DFT results

Q: What does r2SCAN+rVV10 give for trigonal Cs2Ag (01-12) (P-3m1)?
A: The work function is 1.88 eV.

Task: estimate the DFT-r2SCAN result for tetragonal Sc2Co2In (P4/mbm).
Answer: volume 17.4 Å³/atom